Calculations on a neutral Tl-on-Ag antisite in Na2AgTlF6 in R3 (40-atom cell, from the pure elements) with r2SCAN yield an energy of formation of -1.35 eV.
With PBEsol, we obtain for the neutral V_Si defect (site 5 of 5) in monoclinic GeSi5 in P2, #3 (48-atom simulation cell, Ge-rich chemical potentials) an energy of formation of 3.30 eV.
Calculations on the neutral Ni_i defect in hexagonal NiY8 in P-62m, #189 (27-atom simulation cell, Ni-rich chemical potentials) with PBEsol yield an energy of formation of -0.53 eV.
With LDA, we obtain for the neutral V_Zn defect (site 2 of 2) in trigonal ZnHgMgS3 in P3m1, #156 (48-site supercell, all Δμ = 0 relative to the elemental phases) (remark: doubtful: it includes the strain energy of another functional's geometry) an energy of formation of 3.94 eV.